DFT results

La8P3NS3 (R-3m), Te substituting for S, 1 in 6 by r²SCAN -> substitution energy 1.71 eV
Na2AcSbTe4 (P2/m), Br substituting for Te (next to 1 Ac, 3 Na and 2 Sb), 1 in 16 by HSE06 (remark: doubtful: it includes the strain energy of another functional's geometry) -> substitution energy -0.63 eV
chalcopyrite magnesium silicon phosphide, W_Si, substitution level 1/10 by r²SCAN -> substitution energy 2.30 eV
trigonal Ge2Bi2Te5, P_Te (next to 3 Bi and 3 Ge), substitution level 1/20 by SevenNet-0 (machine-learned potential) (remark: doubtful: it includes the strain energy of another functional's geometry) -> substitution energy 0.86 eV
InAl3P2Sb2 (Cmm2), Ge substituting for Sb, 1 in 8 by PET-OMAD-S+D3(BJ) (machine-learned potential) -> substitution energy 0.48 eV
BaTa4O6 (#123), Zr_Ba, substitution level 1/4 by PBEsol -> substitution energy 4.31 eV
AgCu2Al4 (R-3m), Hg substituting for Al (next to 12 Al), 1 in 16 by PBEsol -> substitution energy 0.48 eV
ordered Hf0.5Ti0.5B2 (#119), Nb_Ti, substitution level 1/9 by PBEsol -> substitution energy 0.48 eV
Ag2Zn3Al2 (#12), Ga_Al, substitution level 1/8 by HSE06 (remark: doubtful: it includes the strain energy of another functional's geometry) -> substitution energy 0.02 eV
InGaAsSb (#156), Cd_In, substitution level 1/9 by r²SCAN -> substitution energy 0.60 eV
ScHfZr2N (P2/m), Ti substituting for Zr, 1 in 12 by r²SCAN -> substitution energy 0.28 eV
GaAl5As3Sb3 (#156), Se_As (next to 3 Al and 1 Ga), substitution level 1/12 by PBEsol (remark: doubtful) -> substitution energy 0.04 eV
MgVO3 (#63), Ga_Mg, substitution level 1/6 by r²SCAN+D3(BJ)-ATM -> substitution energy 3.67 eV
La2RuCo3 (#194), Ir_Ru, substitution level 1/6 by PBEsol -> substitution energy -0.92 eV
PdAl3 (Pnma), Ga substituting for Al (9-fold site), 1 in 24 by r²SCAN+SOC (remark: doubtful: it includes the strain energy of another functional's geometry) -> substitution energy 0.19 eV
RuIr3 (P63/mmc), Co substituting for Ru, 1 in 6 by SevenNet-l3i5 (machine-learned potential) -> substitution energy 0.03 eV
Ba4Ta2O9 (P63/m), Ag substituting for Ta, 1 in 4 by BLYP (remark: doubtful: it includes the strain energy of another functional's geometry) -> substitution energy 12.61 eV
Ba6NiCu (#163), Zn_Ni, substitution level 1/4 by PBEsol -> substitution energy 0.00 eV
CaRuNiSi2 (#119), Na_Ca, substitution level 1/5 by PET-MAD-S 1.6 (machine-learned potential) -> substitution energy 1.55 eV
Ti5Se4 (#87), Si_Ti (12-fold site), substitution level 1/15 by SOGGA11 (remark: doubtful: it includes the strain energy of another functional's geometry) -> substitution energy 1.49 eV
AgSbTe2 (silver antimony telluride) (#141), Ge_Sb, substitution level 1/8 by HSE06 -> substitution energy 0.28 eV
Mn5Si3-type Y5Si3, Al_Si, substitution level 1/12 by r²SCAN -> substitution energy 1.24 eV
ordered In0.625Ga0.375As (#146), Al_Ga, substitution level 1/6 by r²SCAN -> substitution energy -0.34 eV
CdZnO2 (R3m), Cl substituting for O (next to 3 Cd and 1 Zn), 1 in 16 by r²SCAN+rVV10 -> substitution energy 1.21 eV